r²SCAN run on Al0.9Hf0.1O1.13N0.28 on a GaN substrate (remark: a learned potential made the glass) finished: insulator density = 3.78 g/cm³, insulator's optical permittivity = 3.19
r²SCAN run on Mg0.7Al0.3O1.15 on a GaN substrate (remark: a learned potential made the glass) finished: insulator density = 2.89 g/cm³, insulator's optical permittivity = 2.76
r²SCAN run on amorphous Al0.9Sn0.1O1.55 on GaN (remark: a learned potential made the glass) finished: insulator density = 3.28 g/cm³, insulator's optical permittivity = 2.75
r²SCAN run on Al0.8Si0.2O0.64N0.64 on a GaN substrate (remark: a learned potential made the glass) finished: insulator density = 2.74 g/cm³, insulator's optical permittivity = 3.22
r²SCAN run on Al2Zr2O7 on a GaN substrate (remark: a learned potential made the glass) finished: insulator density = 4.21 g/cm³, insulator's optical permittivity = 3.60
r²SCAN run on B0.8Ba0.2O1.02N0.25 on a 4H-SiC substrate (remark: a learned potential made the glass) finished: insulator density = 2.77 g/cm³, insulator's optical permittivity = 2.46
r²SCAN run on amorphous Zr0.8La0.2O1.9 on 4H-SiC (remark: a learned potential made the glass) finished: insulator density = 5.46 g/cm³, insulator's optical permittivity = 4.41
r²SCAN run on Ta2Ti2O9 on a 4H-SiC substrate (remark: a learned potential made the glass) finished: insulator density = 5.25 g/cm³, insulator's optical permittivity = 4.21
r²SCAN run on amorphous Al0.6Si0.4O1.7 on GaN (remark: a learned potential made the glass) finished: insulator density = 2.42 g/cm³, insulator's optical permittivity = 2.31
r²SCAN run on Ta2O5 on a GaN substrate (remark: a learned potential made the glass) finished: insulator density = 6.86 g/cm³, insulator's optical permittivity = 3.91
r²SCAN run on amorphous Sc0.6Hf0.4O1.46N0.16 on 4H-SiC (remark: a learned potential made the glass) finished: insulator density = 6.16 g/cm³, insulator's optical permittivity = 4.44
r²SCAN run on Ta0.8Hf0.2O2.4 on a GaN substrate (remark: a learned potential made the glass) finished: insulator density = 7.21 g/cm³, insulator's optical permittivity = 3.86
r²SCAN run on Ta0.9La0.1O2.4 on a 4H-SiC substrate (remark: a learned potential made the glass) finished: insulator density = 7.07 g/cm³, insulator's optical permittivity = 4.07
r²SCAN run on La0.6Si0.4O1.46N0.16 on a GaN substrate (remark: a learned potential made the glass) finished: insulator density = 4.96 g/cm³, insulator's optical permittivity = 3.58
r²SCAN run on Ho0.7Si0.3O1.41N0.16 on a GaN substrate (remark: a learned potential made the glass) finished: insulator density = 6.87 g/cm³, insulator's optical permittivity = 3.48
r²SCAN run on Ta2Zr2O9 on a GaN substrate (remark: a learned potential made the glass) finished: insulator density = 6.25 g/cm³, insulator's optical permittivity = 4.12
r²SCAN run on amorphous Nd0.9Zr0.1O1.13N0.28 on GaN (remark: a learned potential made the glass) finished: insulator density = 6.35 g/cm³, insulator's optical permittivity = 4.69
r²SCAN run on Al0.9B0.1O0.33N0.78 on a GaN substrate (remark: a learned potential made the glass) finished: insulator density = 2.86 g/cm³, insulator's optical permittivity = 3.71
r²SCAN run on La0.9Al0.1O1.5 on a GaN substrate (remark: a learned potential made the glass) finished: insulator density = 5.83 g/cm³, insulator's optical permittivity = 4.05
r²SCAN run on Ca0.6Zr0.4O1.4 on a GaN substrate (remark: a learned potential made the glass) finished: insulator density = 3.77 g/cm³, insulator's optical permittivity = 3.54
r²SCAN run on Si0.3Hf0.7O2 on a 4H-SiC substrate (remark: a learned potential made the glass) finished: insulator density = 6.66 g/cm³, insulator's optical permittivity = 3.37
r²SCAN run on Al0.5Si0.5O0.39N0.91 on a GaN substrate (remark: a learned potential made the glass) finished: insulator density = 2.69 g/cm³, insulator's optical permittivity = 3.42
r²SCAN run on Mg2Y2O5 on a 4H-SiC substrate (remark: a learned potential made the glass) finished: insulator density = 4.18 g/cm³, insulator's optical permittivity = 3.44
r²SCAN run on Sc2Zr2O7 on a GaN substrate (remark: a learned potential made the glass) finished: insulator density = 4.50 g/cm³, insulator's optical permittivity = 4.32